Ge(100)-p(2×2) (clean, buckled dimers), surface Ge atom (bonded to 3 Ge, and to Ta of the adsorbate; 0.4 Å below the adsorbate-free surface's top heavy atom) beside intact adsorbed TaCl5, at a coverage of 0.78/nm² by r2SCAN+rVV10 -> minimum bond distance r_min(Ge–Ge) 2.45 Å, length of the longest germanium–germanium bond 2.48 Å, d(Ge–Ta_ads) 2.73 Å